Crystal; Space group; Theory; Computed lowest direct bandgap [eV]
Ag3LaAs2; P-3m1; r²SCAN+D3(BJ); 0.265